Calculations on Hf(H2PO4)(PO4)·2H2O (P21) with r2SCAN+rVV10 yield a ⟨q<sub>Bader</sub>⟩(Hf) of 2.86 e, a ⟨q<sub>Bader</sub>⟩(H) of 0.64 e, a ⟨q<sub>Bader</sub>⟩(P) of 3.91 e and a ⟨q<sub>Bader</sub>⟩(O) of -1.45 e.

With r2SCAN, we obtain for La<sub>2</sub>IrS<sub>5</sub> (Pbam) a ⟨q<sub>Bader</sub>⟩(La) of 1.90 e, a ⟨q<sub>Bader</sub>⟩(Ir) of 0.65 e and a ⟨q<sub>Bader</sub>⟩(S) of -0.89 e.

With r2SCAN, we obtain for K<sub>2</sub>YNb<sub>5</sub>O<sub>15</sub> (P4/mbm) a ⟨q<sub>Bader</sub>⟩(K) of 0.88 e, a ⟨q<sub>Bader</sub>⟩(Y) of 2.31 e, a ⟨q<sub>Bader</sub>⟩(Nb) of 2.93 e and a ⟨q<sub>Bader</sub>⟩(O) of -1.25 e.

Calculations on TbOsB<sub>4</sub> (Pbam) with r2SCAN yield a ⟨q<sub>Bader</sub>⟩(Tb) of 1.70 e, a ⟨q<sub>Bader</sub>⟩(Os) of -0.06 e and a ⟨q<sub>Bader</sub>⟩(B) of -0.41 e.

Calculations on NiIr (C2/m) with r2SCAN yield a ⟨q<sub>Bader</sub>⟩(Ni) of 0.23 e and a ⟨q<sub>Bader</sub>⟩(Ir) of -0.23 e.

Calculations on CrYbTeO6 (P-31c) with r2SCAN+U yield a ⟨q<sub>Bader</sub>⟩(Yb) of 2.25 e, a ⟨q<sub>Bader</sub>⟩(Cr) of 1.90 e, a ⟨q<sub>Bader</sub>⟩(Te) of 3.43 e and a ⟨q<sub>Bader</sub>⟩(O) of -1.26 e.

With r2SCAN, we obtain for VIrGa (P-62m) a ⟨q<sub>Bader</sub>⟩(V) of 1.15 e, a ⟨q<sub>Bader</sub>⟩(Ir) of -1.42 e and a ⟨q<sub>Bader</sub>⟩(Ga) of 0.27 e.

With r2SCAN+U, we obtain for K<sub>3</sub>CrO<sub>4</sub> (Fmm2) a ⟨q<sub>Bader</sub>⟩(K) of 0.85 e, a ⟨q<sub>Bader</sub>⟩(Cr) of 2.06 e and a ⟨q<sub>Bader</sub>⟩(O) of -1.15 e.

Calculations on C<sub>12</sub>H<sub>9</sub>InO<sub>6</sub> (Pmc2<sub>1</sub>) with r2SCAN+rVV10 yield a ⟨q<sub>Bader</sub>⟩(In) of 2.05 e, a ⟨q<sub>Bader</sub>⟩(H) of 0.26 e, a ⟨q<sub>Bader</sub>⟩(C) of 0.26 e and a ⟨q<sub>Bader</sub>⟩(O) of -1.26 e.

Calculations on Y<sub>3</sub>Sb<sub>2</sub>As (I4/mmm) with r2SCAN+rVV10 yield a ⟨q<sub>Bader</sub>⟩(Y) of 1.76 e, a ⟨q<sub>Bader</sub>⟩(Sb) of -1.72 e and a ⟨q<sub>Bader</sub>⟩(As) of -1.86 e.

Calculations on NbFeAl2 (P4/mmm) with r2SCAN yield a ⟨q<sub>Bader</sub>⟩(Nb) of 0.08 e, a ⟨q<sub>Bader</sub>⟩(Fe) of -2.32 e and a ⟨q<sub>Bader</sub>⟩(Al) of 1.12 e.

Calculations on Ta<sub>2</sub>O<sub>5</sub> (Pmmn) with r2SCAN yield a ⟨q<sub>Bader</sub>⟩(Ta) of 3.07 e and a ⟨q<sub>Bader</sub>⟩(O) of -1.23 e.

With r2SCAN+rVV10, we obtain for SrSb<sub>3</sub>Se<sub>6</sub> (P2<sub>1</sub>/m) a ⟨q<sub>Bader</sub>⟩(Sr) of 1.49 e, a ⟨q<sub>Bader</sub>⟩(Sb) of 1.05 e and a ⟨q<sub>Bader</sub>⟩(Se) of -0.77 e.

With r2SCAN, we obtain for TaFe<sub>9</sub>Al<sub>2</sub> (P4/mmm) a ⟨q<sub>Bader</sub>⟩(Ta) of 0.87 e, a ⟨q<sub>Bader</sub>⟩(Fe) of -0.43 e and a ⟨q<sub>Bader</sub>⟩(Al) of 1.49 e.

Calculations on MgAg6Sn2 (P42/mnm) with r2SCAN yield a ⟨q<sub>Bader</sub>⟩(Mg) of 1.57 e, a ⟨q<sub>Bader</sub>⟩(Ag) of -0.22 e and a ⟨q<sub>Bader</sub>⟩(Sn) of -0.12 e.

Calculations on Sr<sub>5</sub>Pu<sub>5</sub>O<sub>18</sub> (P-1) with r2SCAN+U yield a ⟨q<sub>Bader</sub>⟩(Sr) of 1.64 e, a ⟨q<sub>Bader</sub>⟩(Pu) of 2.60 e and a ⟨q<sub>Bader</sub>⟩(O) of -1.18 e.

Calculations on Sc3TiTa3N8 (R-3m) with r2SCAN yield a ⟨q<sub>Bader</sub>⟩(Sc) of 1.82 e, a ⟨q<sub>Bader</sub>⟩(Ti) of 1.98 e, a ⟨q<sub>Bader</sub>⟩(Ta) of 2.28 e and a ⟨q<sub>Bader</sub>⟩(N) of -1.79 e.

Calculations on Ti4WZn3 (P4/mmm) with r2SCAN yield a ⟨q<sub>Bader</sub>⟩(Ti) of 1.14 e, a ⟨q<sub>Bader</sub>⟩(W) of -1.40 e and a ⟨q<sub>Bader</sub>⟩(Zn) of -1.05 e.

Calculations on Fe<sub>2</sub>Rh<sub>3</sub>Pd (P4/mmm) with r2SCAN yield a ⟨q<sub>Bader</sub>⟩(Fe) of 0.72 e, a ⟨q<sub>Bader</sub>⟩(Rh) of -0.43 e and a ⟨q<sub>Bader</sub>⟩(Pd) of -0.15 e.

Calculations on LaIrGe<sub>2</sub> (Cmcm) with r2SCAN yield a ⟨q<sub>Bader</sub>⟩(La) of 1.59 e, a ⟨q<sub>Bader</sub>⟩(Ir) of -1.27 e and a ⟨q<sub>Bader</sub>⟩(Ge) of -0.16 e.

Calculations on C<sub>13</sub>H<sub>12</sub>Cl<sub>2</sub>N<sub>4</sub>OPb (P-1) with r2SCAN+rVV10 yield a ⟨q<sub>Bader</sub>⟩(Pb) of 1.37 e, a ⟨q<sub>Bader</sub>⟩(C) of 0.33 e, a ⟨q<sub>Bader</sub>⟩(O) of -1.24 e, a ⟨q<sub>Bader</sub>⟩(N) of -1.09 e, a ⟨q<sub>Bader</sub>⟩(H) of 0.12 e and a ⟨q<sub>Bader</sub>⟩(Cl) of -0.72 e.

Calculations on Sr3ThTe7 (Imm2) with r2SCAN+rVV10 yield a ⟨q<sub>Bader</sub>⟩(Sr) of 1.49 e, a ⟨q<sub>Bader</sub>⟩(Th) of 2.03 e and a ⟨q<sub>Bader</sub>⟩(Te) of -0.93 e.

Calculations on ordered Cs<sub>0.75</sub>Rb<sub>0.25</sub>H (I4/mmm) with r2SCAN+rVV10 yield a ⟨q<sub>Bader</sub>⟩(Cs) of 0.76 e, a ⟨q<sub>Bader</sub>⟩(Rb) of 0.79 e and a ⟨q<sub>Bader</sub>⟩(H) of -0.76 e.

With r2SCAN, we obtain for CrGaAl (P4<sub>2</sub>/mmc) a ⟨q<sub>Bader</sub>⟩(Cr) of -0.07 e, a ⟨q<sub>Bader</sub>⟩(Ga) of -0.65 e and a ⟨q<sub>Bader</sub>⟩(Al) of 0.73 e.

Calculations on Na<sub>2</sub>HgIn<sub>3</sub> (Pmm2) with r2SCAN yield a ⟨q<sub>Bader</sub>⟩(Na) of 0.81 e, a ⟨q<sub>Bader</sub>⟩(Hg) of -0.69 e and a ⟨q<sub>Bader</sub>⟩(In) of -0.31 e.

Calculations on InMoO4 (Cmmm) with r2SCAN+U yield a ⟨q<sub>Bader</sub>⟩(In) of 2.04 e, a ⟨q<sub>Bader</sub>⟩(Mo) of 2.70 e and a ⟨q<sub>Bader</sub>⟩(O) of -1.18 e.

Calculations on La<sub>2</sub>ScPt<sub>3</sub>Ga<sub>4</sub> (P-4m2) with r2SCAN yield a ⟨q<sub>Bader</sub>⟩(La) of 1.59 e, a ⟨q<sub>Bader</sub>⟩(Sc) of 1.48 e, a ⟨q<sub>Bader</sub>⟩(Pt) of -1.56 e and a ⟨q<sub>Bader</sub>⟩(Ga) of 0.00 e.

Calculations on Ca<sub>2</sub>GaTaO<sub>6</sub> (P2<sub>1</sub>/c) with r2SCAN yield a ⟨q<sub>Bader</sub>⟩(Ca) of 1.61 e, a ⟨q<sub>Bader</sub>⟩(Ga) of 2.03 e, a ⟨q<sub>Bader</sub>⟩(Ta) of 2.98 e and a ⟨q<sub>Bader</sub>⟩(O) of -1.37 e.

With r2SCAN, we obtain for VMnRuSi (F-43m) a ⟨q<sub>Bader</sub>⟩(V) of 1.11 e, a ⟨q<sub>Bader</sub>⟩(Mn) of -0.06 e, a ⟨q<sub>Bader</sub>⟩(Ru) of -1.13 e and a ⟨q<sub>Bader</sub>⟩(Si) of 0.08 e.

With r2SCAN+rVV10, we obtain for Rb<sub>2</sub>PbI<sub>2</sub>F<sub>2</sub> (I4/mmm) a ⟨q<sub>Bader</sub>⟩(Rb) of 0.84 e, a ⟨q<sub>Bader</sub>⟩(Pb) of 1.35 e, a ⟨q<sub>Bader</sub>⟩(I) of -0.69 e and a ⟨q<sub>Bader</sub>⟩(F) of -0.83 e.

With r2SCAN, we obtain for MgMo<sub>2</sub>Si<sub>2</sub> (P4/mbm) a ⟨q<sub>Bader</sub>⟩(Mg) of 1.61 e, a ⟨q<sub>Bader</sub>⟩(Mo) of -0.08 e and a ⟨q<sub>Bader</sub>⟩(Si) of -0.72 e.

Calculations on CoNi<sub>6</sub>Sn (P-6m2) with r2SCAN yield a ⟨q<sub>Bader</sub>⟩(Co) of 0.26 e, a ⟨q<sub>Bader</sub>⟩(Ni) of -0.14 e and a ⟨q<sub>Bader</sub>⟩(Sn) of 0.57 e.